Computed values

With rev-vdW-DF2, we obtain for SiFCH3 adsorbed on Si-terminated t-MoSi2(112) (remark: this method missed its lab check) a formation energy (against CH4(g), SiH4(g), HF(g) and H2(g)) of -1.58 eV.
With CCSD(T)//ωB97X-D3(BJ), we obtain for the gas-phase silylation Nb(CH3)3Cl2 + Si2H6 → Nb(SiH3)(CH3)3Cl + SiH3Cl (remark: not checked against measurements) a reaction enthalpy at 298 K of 68.7 kJ/mol.
Calculations on the reaction O-[C5H13O2Si]* + Hf(NMe2)4 → O-Hf(NMe2)3* + [C5H13O2Si]NMe2* (Hf(NMe2)4 = tetrakis(dimethylamido)hafnium) at a full inhibitor layer of trimethoxy(propyl)silane (bound by Si(nPr)(OMe)3 + H* → SiC5H13O2* + CH4O; 2.5 per nm²) on amorphous HfO2 with 6.7 OH per nm² (1.19 nm² cell, gas at 10 Pa) with transition-state theory on HSE06-D3(BJ)//r2SCAN+rVV10 (remark: not checked against measurements; from a constrained structure, not a true saddle; one patch of a glass that a learned potential made; the final products' energy is unknown; with estimated vibrations) yield a log10 of the net rate per site in s⁻¹, ignoring competing reactions (150 °C) of -45.3, a log10 of the net rate per site in s⁻¹, ignoring competing reactions (250 °C) of -38.1 and a log10 of the net rate per site in s⁻¹, ignoring competing reactions (350 °C) of -33.2.
Calculations on layered-hexagonal GaN with zero layer buckling imposed (clamped to the wurtzite phase's (0001) plane at +1% biaxial strain) with HSE06 on r2SCAN+rVV10 geometries (remark: not checked against measurements) yield a highest filled level relative to the wurtzite film's (aligned at the anions) of 0.33 eV and a lowest empty level relative to the wurtzite film's (aligned at the anions) of 0.29 eV.
With r2SCAN+rVV10, we obtain for (2,4-dimethylpentadienyl)(ethylcyclopentadienyl)ruthenium adsorbed on amorphous SiO2 with 4.1 OH/nm² (1.45 nm² cell) (remark: one patch of a glass that a learned potential made; the slab has a lower form) a change in the cell's dipole moment on adsorption (positive if its positive end points outward) of 0.28 e Å, a zero-point correction to the adsorption energy of 0.05 eV and a harmonic entropy of adsorption (250 °C, 1 bar) of -197 J/(mol K).
Calculations on hexagonal Sb3SiZr5 in #193 (r2SCAN structure) with LAK yield a product ρλ of resistivity and mean free path (constant mean free path, along a) of 35.0 ×10⁻¹⁶ Ω m², a product ρλ of resistivity and mean free path (constant mean free path, along c) of 20.2 ×10⁻¹⁶ Ω m² and a product ρλ of resistivity and mean free path (constant mean free path, from the conductivity's mean over directions) of 28.1 ×10⁻¹⁶ Ω m².
With r2SCAN+rVV10, we obtain for the reaction B2H6(g) → BH3* + BH3(g) (dissociative adsorption) at the two atoms of one dimer (bare Si and bare Si) on otherwise Cl-passivated Si(001)-2×1 surface (2.36 nm² cell) (remark: the saddle covers only part of the step) a B-Si distance at the transition state (a bond that the reaction forms) of 2.35 Å, a B-B distance at the transition state (a bond that the reaction breaks) of 1.81 Å, a B-H distance at the transition state (a bond that the reaction breaks, shorter of two) of 1.33 Å, a B-H distance at the transition state (a bond that the reaction breaks, longer of two) of 1.56 Å and a lower bound on the transition state's imaginary frequency of 249 cm-1.
Calculations on an O atom (bonded to 1 Ga and 3 Zn at 1.91 to 2.03 Å) in amorphous InGaZnO4 (cooled at 3 K/ps) (defect-free, quenched sample 8) with HSE06 on r2SCAN geometries (remark: such values missed their lab check; a learned potential made the glass) yield a quadrupole coupling C_Q of ¹⁷O of 2.16 MHz.
Calculations on Sn_Ga accompanied by added F near the interface of an a-SiO2 layer on a-InGaZnO4 (model #2) (3.9 Å into the amorphous InGaZnO4 from interface 1) with HISS (remark: one site in one model; shallow levels aren't counted) yield a stable charge across the gap of amorphous InGaZnO4 of 0.00 e.
Calculations on the gas-phase dissociative electron attachment e⁻ + Cu(thd) → Cu + thd⁻ (thd: 2,2,6,6-tetramethyl-3,5-heptanedionato) with r2SCAN-D4//ωB97X-D3(BJ) (remark: not checked against measurements) yield a thermochemical threshold energy at 0 K of 0.70 eV.
With transition-state theory on r2SCAN+rVV10, we obtain for butylsilane adsorbed on amorphous Al2O3 with 7.2 OH/nm² (1.11 nm² cell) (remark: not checked against measurements; includes a surface proton's move; one patch of a glass that a learned potential made; the slab has a lower form) a Arrhenius activation energy of molecular desorption (250 °C) of 0.66 eV, a log10 of the prefactor of molecular desorption in s⁻¹ (250 °C) of 17.6, a log10 of the rate constant of molecular desorption in s⁻¹ (150 °C) of 9.7, a log10 of the rate constant of molecular desorption in s⁻¹ (250 °C) of 11.2, a log10 of the rate constant of molecular desorption in s⁻¹ (350 °C) of 12.2 and a log10 of the rate constant of molecular desorption in s⁻¹ (450 °C) of 12.9.
Calculations on Mo substituting for Al at the Σ3 (111)[1-10] symmetric tilt grain boundary in CsCl-type NiAl (one solute atom per 0.57 nm²) with r²SCAN (remark: not checked against measurements) yield a Rice-Wang change in the work of separation per solute atom (negative if embrittling) (solute left where the cleavage finds it) of 1.01 eV, a change in the work of separation per area (solute left where the cleavage finds it) of 0.28 J/m² and a free-surface segregation energy from a substitutional site in bulk NiAl (negative if bound) (solute left where the cleavage finds it) of 0.21 eV.